crystal	symmetry	functional	result
Ca2Fe6P5	I4/mmm	r2SCAN meta-GGA	iron 3d occupation number per atom 6.8; iron 3d band centre (filled states only, Fermi level at zero) -2.75 eV; phosphorus 3p occupation number per atom 4.1; phosphorus 3p band centre (filled states only, Fermi level at zero) -4.32 eV
Ti6Co5Zn	Immm	r2SCAN meta-GGA	titanium 3d occupation number per atom 3.0; titanium 3d band centre (filled states only, Fermi level at zero) -2.19 eV; cobalt 3d occupation number per atom 7.8; cobalt 3d band centre (filled states only, Fermi level at zero) -2.69 eV; zinc 3d occupation number per atom 9.9; zinc 3d band centre (filled states only, Fermi level at zero) -7.53 eV
BaAgAuGa2	Imm2	r2SCAN meta-GGA	gallium 4s occupation number per atom 1.3; gallium 4s band centre (filled states only, Fermi level at zero) -6.15 eV; gallium 4p occupation number per atom 2.5; gallium 4p band centre (filled states only, Fermi level at zero) -2.64 eV
alpha-ThSi2-type lanthanum disilicide	-	r2SCAN meta-GGA	lanthanum 5d occupation number per atom 2.2; lanthanum 5d band centre (filled states only, Fermi level at zero) -2.79 eV; lanthanum 4f occupation number per atom 0.2; lanthanum 4f band centre (filled states only, Fermi level at zero) -1.61 eV; silicon 3p occupation number per atom 2.8; silicon 3p band centre (filled states only, Fermi level at zero) -3.81 eV
AgHg3SbO6	R-3c	r2SCAN meta-GGA	silver 4d occupation number per atom 9.9; DOS-weighted average of E − E_VBM over occupied Ag 4d states -1.75 eV; mercury 5d occupation number per atom 9.7; DOS-weighted average of E − E_VBM over occupied Hg 5d states -5.83 eV; antimony 5s occupation number per atom 0.7; DOS-weighted average of E − E_VBM over occupied Sb 5s states -8.33 eV
C10H10N4	P-1	r2SCAN+rVV10	carbon 2p occupation number per atom 2.7; DOS-weighted average of E − E_VBM over occupied C 2p states -5.22 eV; hydrogen 1s occupation number per atom 0.7; DOS-weighted average of E − E_VBM over occupied H 1s states -5.35 eV; nitrogen 2p occupation number per atom 3.5; DOS-weighted average of E − E_VBM over occupied N 2p states -3.78 eV
magnesium monosulfide	P63/m	r2SCAN+rVV10	sulfur 3p occupation number per atom 5.5; DOS-weighted average of E − E_VBM over occupied S 3p states -1.17 eV
ditantalum boride	I4/mcm	r2SCAN meta-GGA	tantalum 5d occupation number per atom 3.9; tantalum 5d band centre (filled states only, Fermi level at zero) -2.65 eV; boron 2p occupation number per atom 2.6; boron 2p band centre (filled states only, Fermi level at zero) -3.46 eV